Simulation summary

compound & symmetry & case & theory & remark & result \\
\hline
gas-phase reaction TaCl3(OH)2 → TaCl2(OH)2 + Cl & - & - & a collision-limit estimate on r2SCAN-D4//PBE0-D3(BJ) & not checked against measurements & log10 of an upper bound on the high-pressure rate constant in s⁻¹ (200 °C) -27.2; log10 of an upper bound on the high-pressure rate constant in s⁻¹ (300 °C) -19.5; log10 of an upper bound on the high-pressure rate constant in s⁻¹ (400 °C) -14.0 \\
reaction Ru(CH2CHCH2)2(cod)* → Ru(CH2CHCH2)(CH2CHCH)(cod)* + H* on Ru(0001) & - & cod: 1,5-cyclooctadiene & RPBE//rev-vdW-DF2 & this method puts whole depositions too far uphill & reaction energy (each species adsorbed separately) -1.27 eV \\
N dopant at the O site of amorphous In-Zn-O with cation ratio In:Zn = 1:2 & - & oxygen position formerly bound to zinc (1.88 Å) and indium (2.03, 2.05 Å), electron chemical potential at the CBM, atomic references ½N₂ and ½O₂ & HSE06 (relaxed in HSE06) & a learned potential made the glass; not checked against measurements, and a related check on crystals missed; one site in one model & formation energy (charge +1) 5.40 eV; formation energy (charge 0) 4.60 eV; formation energy (charge -1) 3.84 eV \\
Ge & Fd3̄m, No. 227 & Ti_Ge at the (111) extrinsic stacking fault, q = 0, with respect to the same defect in the bulk & HSE06 on r2SCAN geometries (VASP) & not checked against measurements & site energy (1.2 Å from the fault's middle, in cubic stacking) -0.062 eV; site energy (2.0 Å from the fault's middle, in hexagonal stacking) -0.090 eV; site energy (4.5 Å from the fault's middle, in hexagonal stacking) -0.100 eV \\
solid Cu2(C7H12N3)2 (C7H12N3 has SMILES C1CN=C2[N-]CCCN2C1) & - & molecular solid, space group: P21/c, formula units per primitive cell: 2 & r2SCAN+rVV10//rev-vdW-DF2 & the same calculation in rev-vdW-DF2 missed its lab check on differences between like compounds; melting and decomposition are ignored; a very soft mode may overstate the entropy and pressure & log10 of the vapor pressure in Pa (25 °C) -15.0; log10 of the vapor pressure in Pa (250 °C) -1.1; log10 of the vapor pressure in Pa (300 °C) 0.5; log10 of the vapor pressure in Pa (350 °C) 1.8; sublimation temperature at a vapor pressure of 1 Torr 638 K \\
α-cristobalite SiO2(101) with 4.9 NH2 per nm² & - & surface Si atom (bonded to 3 O and N; 1.9 Å below the surface's top heavy atom; one of 4 alike) & r2SCAN+rVV10 & one of several forms of this termination; the surface is metastable, as it has a lower form & shortest bond length Si-O 1.62 Å; longest bond length Si-O 1.63 Å; bond length Si-N 1.71 Å \\
a single Ru adatom on bare GaAs(110) & - & - & r2SCAN+rVV10 & it lies within the top layers, so is no ordinary adatom; functionals disagree on its spin & distance to the nearest Ga atom (at its lowest site) 2.54 Å; height above the clean surface's outermost atom (at its lowest site) -0.34 Å; Bader charge (at its lowest site) -0.03 e; magnitude of its Hirshfeld spin moment (at its lowest site) 1.61 μB \\
InGaZnO₄ (amorphous, quench rate = 270 K/ps) & - & Zn atom (bonded to 4 O; 3.79 Å from the defect) at interstitial H (charge +1; as a hydroxyl; nearest metals Zn at 2.2 Å, Ga at 2.4 Å, Zn at 2.6 Å, Zn at 2.7 Å and In at 2.7 Å) & DFT (r2SCAN) & not checked against measurements; a learned potential made the glass; without the cell's charged background, about 0.2 eV higher per unit of positive charge; with the core hole its sign may differ & initial-state Zn 1s binding-energy shift (relative to its element's mean in the defect-free film) -0.36 eV; initial-state Zn 1s binding-energy shift (relative to the same atom without the defect) 0.04 eV \\
RuAl & Pm-3m & S trapped at a vacancy of Ru, S next to 7 Ru and 4 Al, one Al atom moved from its own site to a site of Ru & RPBE on rescaled r2SCAN geometries & not checked against measurements & binding energy of interstitial S to the vacancy (positive if they attract, without zero-point energy) 2.90 eV; binding energy of interstitial S to the vacancy (positive if they attract, with zero-point energy from r2SCAN) 2.93 eV \\
prereaction complex for MoOF₄(g) + C₆H₅OH(g) → MoO(OC₆H₅)F₃(g) + HF(g) & - & singlet; second reactant: a molecular model of a phenolic hydroxyl; surface modeled: an oxidised carbon mask, or a resist & r2SCAN-D4//ωB97X-D3(BJ) & not checked against measurements & enthalpy at 298 K relative to the separated reactants -56.3 kJ/mol \\
the gas-phase dissociative electron attachment e⁻ + LuI2 → LuI⁻ + I & - & - & ωB97M-V//ωB97X-D3(BJ) & not checked against measurements; includes a large, rough spin-orbit shift & thermochemical threshold energy at 0 K 2.60 eV \\
free-standing HfO₂ slab (parent phase: polar orthorhombic Pca21, orientation: (001), cation layers: 6) & - & spontaneous polarization along c, positive termination gains 1 Cl⁻ and negative termination gains 1 H⁺, both per 26 Å² & HSE06 on r2SCAN+rVV10 geometries & this method missed its lab check; sensitive to the arrangement of H; the k-mesh can miss a band edge & ionisation energy (from the bulk band edge, polarization's positive face) 8.02 eV; ionisation energy (from the bulk band edge, polarization's negative face) 7.57 eV \\
single N-for-O substitution in an amorphous oxide with cation composition In:Ga:Zn = 2:1:3 & - & O site, originally CN = 4 with r(Zn–O) = 1.94, 1.97 Å and r(In–O) = 2.12, 2.27 Å & HSE06 (relaxed in HSE06) & a learned potential made the glass; not checked against measurements, and a related check on crystals missed; one site in one model & transition level below conduction band (+1/0) 0.81 eV; transition level below conduction band (0/-1) 0.84 eV; transition level above valence band (+1/-1) 1.47 eV; transition level above valence band (+1/0) 1.48 eV; transition level above valence band (0/-1) 1.46 eV \\
In-deficient site (V_In) with added H close to the a-Al₂O₃/a-In₃GaZn₂O₈ interface & - & distance from interface 1 into the amorphous In₃GaZn₂O₈: 2.3 Å & hybrid DFT (HSE06) & one site in one model; the defect moves or rebonds away from this site; the passivant doesn't stay bonded at the defect; not checked against measurements & passivation reaction energy (negative if exothermic) exchanging atoms with H2 molecules (Fermi level at mid-gap of amorphous In3GaZn2O8) -2.45 eV \\
Ir(111)-(2×2) with 0.25 ML of O in fcc sites & - & surface O atom (bonded to Ir, and to C of the adsorbate; 0.7 Å above the adsorbate-free surface's top heavy atom) beside intact adsorbed acetylacetone (enol), θ = 0.98 nm⁻² & r2SCAN ΔSCF on r2SCAN+rVV10 geometries & its lab check passed, but had no case like this; a bond of the surface opens & core-level O 1s binding energy (from the Fermi level, calibrated to one measured line) 530.03 eV \\
NH₂/NH-terminated amorphous Si₃N₄ (4.3 NH₂/nm², 4.3 NH/nm²) & - & reaction Hhfac → C5HO2F6* + H* (Hhfac = hexafluoroacetylacetone (enol)), 1.16 nm² supercell, gas pressure 10 Pa & transition-state theory on ωB97M-V//r2SCAN+rVV10 & r2SCAN+rVV10 missed its lab check on sticking probabilities; its edge-sharing tetrahedra may be unusually reactive; no saddle was found; one patch of a glass that a learned potential made; the slab has a lower form & log10 of the forward rate per site in s⁻¹, ignoring the reverse reaction (250 °C) 4.2 \\
one CO molecule on free-standing monolayer h-BN with a triangular nine-atom hole (six B and three N) whose 9 rim atoms each carry one H & - & - & RPBE-D3(0) on r2SCAN+rVV10 geometries & r2SCAN+rVV10 missed its lab check on the few such cases measured; partly strain, at r2SCAN+rVV10's lattice constant; only a gas that has settled in a well meets a barrier & energy relative to the free gas (at the transition state for passing through) -0.051 eV \\
3C polytype of SiC (F-43m) with tellurium substituting for 6.25% of the carbon at a dopant density of 3.0×10²¹ cm⁻³ & - & periodically repeated neutral dopants, lattice constants fixed at the undoped r2SCAN values, no SOC & HSE06 on r2SCAN geometries & not checked against measurements & mean energy of the Te p level in the valence band (above the valence band edge) -0.69 eV; bottom of the Te p level in the valence band (above the valence band edge) -0.81 eV; top of the Te p level in the valence band (above the valence band edge) -0.52 eV; filling of the Te p level in the valence band 100 %; share on Te of the Te p level in the valence band 29 % \\
bilayer of WSSe (Se-W-S from the bottom) on MoSSe (S-Mo-Se from the bottom) sliding from AbA BaB to AbA CbC stacking & - & anion positions in capital letters, lowest plane first, strained to remove the lattice mismatch & rev-vdW-DF2 & not checked against measurements; sensitive to the choice of valence shells & interlayer binding energy (in AbA BaB stacking) 23.14 meV/Å²; sliding barrier (out of AbA BaB stacking) 31.63 meV per unit cell; sliding barrier per area (out of AbA BaB stacking) 3.499 meV/Å²; sliding barrier (out of AbA CbC stacking) 1.84 meV per unit cell; peak interlayer shear stress (out of AbA BaB stacking) 698 MPa \\
CH₂CHOH(ads) on Rh(111) & - & - & optB88-vdW//rev-vdW-DF2 & the same calculation in rev-vdW-DF2 missed its lab check & adsorption energy (negative if bound) -1.30 eV; formation energy (against CH4(g), H2O(g) and H2(g)) 1.61 eV \\
Be/O co-doped Al₀.₆₇Sc₀.₃₃N (2.08% Be on metal sites, 2.08% O on anion sites) constrained to the flat-layered hexagonal geometry & - & 0 GPa, Al₃₁Sc₁₆BeN₄₇O quasirandom supercell, single configuration & DFT (PBEsol) & not checked against measurements & lattice constant a 3.429 Å; lattice constant c 4.273 Å \\
GaN (space group P63mc) doped with 1.2×10²¹ cm⁻³ Si (2.78% of the N sublattice) & - & periodically repeated neutral dopants, lattice constants fixed at the undoped r2SCAN values, no SOC & HSE06 on r2SCAN geometries & not checked against measurements; one dopant per cell can't show mixed charge states & number of free carriers per dopant in the host's bands 0.00 \\
Cl substituting for Si at the (103)[010] symmetric tilt grain boundary in C11b MoSi2 & - & one solute atom per 0.99 nm² & DFT (PBEsol) & not checked against measurements & Rice-Wang change in the work of separation per solute atom (negative if embrittling) (solute left where the cleavage finds it) -3.10 eV \\
Si₄₀C₄₄H₆₀ model of a-SiC:H at 42 at% H & - & reaction Si-Si + H2 → Si-H + H-Si of one molecule with one Si-Si bond, at one 2.29 Å bond picked for a low transition state, with the attacked Si bonded to 2 C and 2 Si, and the leaving Si to 1 H, 2 C and 1 Si at angles of 94°, 107° and 116° to the bond & PBE0-D3(BJ) on r2SCAN+rVV10 geometries & barely checked against measurements; the glass is a bond-switching model; other bonds change too; probably about 0.2 eV too low, to judge by coupled cluster on molecules & transition-state energy (relative to the free gas and the empty glass) 1.56 eV; activation barrier (from the molecule's lowest state beside the bond) 1.51 eV \\